{"formula": "HfO₂ (hafnium dioxide)", "sg": "Pca2₁, orthorhombic", "case": "Mg replacing Hf (Mg_Hf), charge -1, spin 1/2, about C1 symmetry, nucleus: O with 3 Hf at 2.05 to 2.14 Å, 2.83 Å from the atom with the most spin", "xc": "DFT-HSE06", "remark": "this charge is never the stable one; the electron may be partly the host's own", "isotropic hyperfine interaction with the oxygen-17 nucleus [MHz]": -3.46, "¹⁷O dipolar hyperfine coupling T (A∥ = a_iso + 2T) [MHz]": -3.14, "quadrupolar coupling constant χ of oxygen-17 [MHz]": -1.08, "quadrupolar asymmetry parameter ηQ": 0.76, "spin density integrated over the atom's Voronoi cell [electrons]": 0.015, "Ns↑ − Ns↓ in the atom's PAW sphere [electrons]": 0.001}
{"formula": "monoclinic zirconium oxide", "sg": "P2₁/c, monoclinic", "case": "complex formed by H at an interstitial site and Al replacing Zr (Hᵢ–Al_Zr), charge +1, spin 1/2, about C1 symmetry, nucleus: O with 4 Zr at 2.15 to 2.33 Å, 2.54 Å from the atom with the most spin", "xc": "DD-PBE0 on HSE06 geometries", "remark": "a lower, rearranged state exists", "isotropic hyperfine interaction with the oxygen-17 nucleus [MHz]": -5.54, "¹⁷O dipolar hyperfine coupling T (A∥ = a_iso + 2T) [MHz]": -4.27, "quadrupolar coupling constant χ of oxygen-17 [MHz]": -0.83, "spin density integrated over the atom's Voronoi cell [electrons]": 0.022}
{"formula": "HfSiO₄ (hafnium orthosilicate)", "sg": "I4₁/amd, tetragonal", "case": "complex formed by Si on the Hf site and N replacing O (Si_Hf–N_O), charge -2, spin 1/2, about C1 symmetry, nucleus: O with 1 Si at 1.60 Å and 1 Hf at 2.11 Å, 2.5 Å from the atom with the most spin", "xc": "DFT-HSE06", "isotropic hyperfine interaction with the oxygen-17 nucleus [MHz]": -70.9, "¹⁷O dipolar hyperfine coupling T (A∥ = a_iso + 2T) [MHz]": -5.46, "quadrupolar coupling constant χ of oxygen-17 [MHz]": -2.46, "quadrupolar asymmetry parameter ηQ": 0.82, "spin density integrated over the atom's Voronoi cell [electrons]": 0.051, "Ns↑ − Ns↓ in the atom's PAW sphere [electrons]": 0.008}
{"formula": "α-quartz silicon dioxide", "case": "complex formed by Li at an interstitial site and C replacing Si (Liᵢ–C_Si), charge 0, spin 1/2, about C1 symmetry, nucleus: O with 1 C at 1.32 Å and 1 Si at 1.61 Å, 1.32 Å from the atom with the most spin", "xc": "r²SCAN on HSE06 geometries", "remark": "in a test radical the isotropic part was over 25% off the all-electron value", "isotropic hyperfine interaction with the oxygen-17 nucleus [MHz]": -61.9, "¹⁷O dipolar hyperfine coupling T (A∥ = a_iso + 2T) [MHz]": -16.3}
{"formula": "HfZrO4", "sg": "Pc", "case": "Sc on Hf's site next to interstitial H, polar orthorhombic phase, Hf and Zr in alternate (001) planes, charge -1, spin 1/2, about C1 symmetry, nucleus: O with 1 H at 1.00 Å, 1 Sc at 2.16 Å, 1 Zr at 2.24 Å and 1 Hf at 2.28 Å, 3.42 Å from the atom with the most spin", "xc": "DFT-HSE06", "remark": "this charge is never the stable one", "isotropic hyperfine interaction with the oxygen-17 nucleus [MHz]": -75.5, "¹⁷O dipolar hyperfine coupling T (A∥ = a_iso + 2T) [MHz]": -9.93, "quadrupolar coupling constant χ of oxygen-17 [MHz]": -6.19, "quadrupolar asymmetry parameter ηQ": 0.02, "spin density integrated over the atom's Voronoi cell [electrons]": 0.061, "Ns↑ − Ns↓ in the atom's PAW sphere [electrons]": 0.008}
{"formula": "monoclinic gallia", "case": "Sr replacing Ga (Sr_Ga), charge +2, spin 3/2, on the Ga site with 6 O at a mean 2.00 Å, about Cs symmetry, nucleus: O with 2 Ga at 1.87 Å and 1 Sr at 2.34 Å, 3.82 Å from the atom with the most spin", "xc": "r²SCAN on HSE06 geometries", "remark": "a lower, rearranged state exists; a state with opposed spins is lower; the ground state is unsure; in a test radical the isotropic part was over 25% off the all-electron value", "isotropic hyperfine interaction with the oxygen-17 nucleus [MHz]": -36.5, "¹⁷O dipolar hyperfine coupling T (A∥ = a_iso + 2T) [MHz]": -26.4}
{"formula": "rutile titania", "case": "Pt replacing Ti (Pt_Ti), charge +1, spin 1/2, about C1 symmetry, nucleus: O with 1 Pt at 1.97 Å and 2 Ti at 1.97 to 1.99 Å, 3.87 Å from the atom with the most spin", "xc": "DFT-HSE06", "isotropic hyperfine interaction with the oxygen-17 nucleus [MHz]": -4.80, "¹⁷O dipolar hyperfine coupling T (A∥ = a_iso + 2T) [MHz]": -13.7, "quadrupolar coupling constant χ of oxygen-17 [MHz]": -5.88, "quadrupolar asymmetry parameter ηQ": 0.25, "spin density integrated over the atom's Voronoi cell [electrons]": 0.071, "Ns↑ − Ns↓ in the atom's PAW sphere [electrons]": 0.001}
{"formula": "MgO", "sg": "Fm-3m", "case": "B on Mg's site next to Sc on Mg's site, charge -1, spin 1/2, about Cs symmetry, nucleus: O with 1 B at 1.37 Å and 5 Mg at 2.05 to 2.41 Å, 1.37 Å from the atom with the most spin", "xc": "r²SCAN on HSE06 geometries", "remark": "in a test radical the isotropic part was over 25% off the all-electron value", "isotropic hyperfine interaction with the oxygen-17 nucleus [MHz]": -16.8, "¹⁷O dipolar hyperfine coupling T (A∥ = a_iso + 2T) [MHz]": -12.2}
{"formula": "alpha-Al2O3", "sg": "R-3c", "case": "Ga on Al's site next to a vacancy of Al, charge -2, spin 1/2, about C1 symmetry, nucleus: O with 4 Al at 1.86 to 2.04 Å, 2.48 Å from the atom with the most spin", "xc": "r²SCAN on HSE06 geometries", "remark": "in a test radical the isotropic part was over 25% off the all-electron value", "isotropic hyperfine interaction with the oxygen-17 nucleus [MHz]": -23.4, "¹⁷O dipolar hyperfine coupling T (A∥ = a_iso + 2T) [MHz]": -23.4}
{"formula": "hexagonal lanthanum(III) oxide", "sg": "P3̄m1, trigonal", "case": "complex formed by Sr replacing La and Si replacing La (Sr_La–Si_La), charge +1, spin 1/2, about C1 symmetry, nucleus: O with 5 La at 2.61 to 2.81 Å and 3 O at 2.80 to 2.98 Å, with the most spin", "xc": "r²SCAN on HSE06 geometries", "remark": "a lower, rearranged state exists; in a test radical the isotropic part was over 25% off the all-electron value", "isotropic hyperfine interaction with the oxygen-17 nucleus [MHz]": -90.8, "¹⁷O dipolar hyperfine coupling T (A∥ = a_iso + 2T) [MHz]": -116}
{"formula": "tetragonal strontium titanium oxide", "case": "Os replacing Ti (Os_Ti), charge 0, spin 1, about C1 symmetry, nucleus: O with 1 Os at 1.94 Å, 1 Ti at 2.00 Å and 3 Sr at 2.68 to 2.78 Å, 1.94 Å from the atom with the most spin", "xc": "DFT-HSE06", "remark": "some of the distortion may be the host's own", "isotropic hyperfine interaction with the oxygen-17 nucleus [MHz]": -3.67, "¹⁷O dipolar hyperfine coupling T (A∥ = a_iso + 2T) [MHz]": 6.17, "quadrupolar coupling constant χ of oxygen-17 [MHz]": -3.35, "quadrupolar asymmetry parameter ηQ": 0.02, "spin density integrated over the atom's Voronoi cell [electrons]": 0.158, "Ns↑ − Ns↓ in the atom's PAW sphere [electrons]": 0.002}
{"formula": "α-quartz germanium oxide", "sg": "P3₁21, trigonal", "case": "complex formed by N replacing O and N replacing O (N_O–N_O), charge -1, spin 1/2, about C1 symmetry, nucleus: O with 2 Ge at 1.72 to 1.79 Å, 5.78 Å from the atom with the most spin", "xc": "DFT-HSE06", "remark": "this charge is never the stable one", "isotropic hyperfine interaction with the oxygen-17 nucleus [MHz]": -6.65, "¹⁷O dipolar hyperfine coupling T (A∥ = a_iso + 2T) [MHz]": -0.87, "quadrupolar coupling constant χ of oxygen-17 [MHz]": -8.02, "quadrupolar asymmetry parameter ηQ": 0.46, "spin density integrated over the atom's Voronoi cell [electrons]": 0.005, "Ns↑ − Ns↓ in the atom's PAW sphere [electrons]": 0.001}